DFT results

With RPBE//r2SCAN+rVV10, we obtain for the reaction O-Zr(C5H5)(NMe2)2* → O-ZrH(C5H5)(NMe2)* + MeN=CH2 (β-hydride elimination; following O-H* + ZrCp(NMe2)3 → O-Zr(C5H5)(NMe2)2* + HNMe2; the grafted Zr is bonded to two O of the surface) on hydroxylated monoclinic ZrO₂(-111) with 4.5 bridging OH/nm² (in-plane supercell area 1.33 nm²) (remark: not checked against measurements) a reaction energy to the separated products of 0.53 eV, an energy of reaction to the adsorbed products (desorption not included) of 0.74 eV and a desorption energy of the volatile product of -0.21 eV.
With DFT (PBEsol), we obtain for the band of the Si-O stretch of OH bonded to Si (mixed with the bend of OH bonded to Si; motion of the slab's own bonds; 6 modes per cell) at the reacting site before the step O-SiMe3* + Si2Cl6 → O-Si(SiCl3)Cl2* + SiMe3Cl (earlier: SiMe3(NMe2) binds at O-H and loses NMe2 as HNMe2; SiCl3 = trichlorosilyl) on α-cristobalite SiO₂(101) slab bearing 4.9 single silanols (≡Si-OH) per square nanometer of surface (1.6 nm² per periodic cell) (remark: not checked against measurements; rough, from few k-points) an IR intensity per cell summed over both in-plane directions of 660 km/mol.
Calculations on an H atom (neighbours Ga at 1.54 Å (which has 3 O); nearest O at 2.24 and 2.56 Å) at interstitial H (charge -1; as H on metal; nearest metals Ga at 1.5 Å, Zn at 2.8 Å, Zn at 2.9 Å, Ga at 3.1 Å and Ga at 3.2 Å) in non-crystalline Ga-Zn oxide of metal composition Ga:Zn = 1:1 with HSE06 on r2SCAN geometries (remark: such values missed their lab check, which had only other elements; a learned potential made the glass; usually not the lowest form at this charge) yield a ²H quadrupole coupling constant C_Q of 0.074 MHz and an electric field gradient asymmetry parameter of 0.05.
Calculations on B_i at the 90° Shockley partial in C (space group Fd-3m, No. 227) (Burgers vector 1/6⟨112⟩, line along ⟨110⟩, glide plane (111), core structure: glide set, with the double-period reconstruction, one defect per 10.1 Å of line) with DFT (r2SCAN) (remark: not checked against measurements) yield a (+1/0) transition level above the bulk valence band maximum for the defect at the dislocation core of 0.56 eV, a (0/-2) transition level above the bulk valence band maximum for the defect at the dislocation core of 2.81 eV, a +1/0 charge-state transition energy in the bulk crystal, away from the dislocation, referenced to the bulk valence band edge of 0.69 eV and a 0/-1 charge-state transition energy in the bulk crystal, away from the dislocation, referenced to the bulk valence band edge of 1.94 eV.